Computed values

HSE run on diamond cubic silicon (Fd3̄m), (C_Si–Au_Si) defect complex, charge 0, spin 1/2, about Cs symmetry, nucleus: Si with 4 Si at 2.35 to 2.38 Å, 5.86 Å from the atom with the most spin, mean of 2 alike (remark: the isotropic part lacks core polarization) finished: eigenvalue of A(²⁹Si) closest to zero = -15.3 MHz, ²⁹Si principal hyperfine coupling constant (intermediate in magnitude) = -16.3 MHz, largest-magnitude principal value of the ²⁹Si hyperfine tensor = -28.0 MHz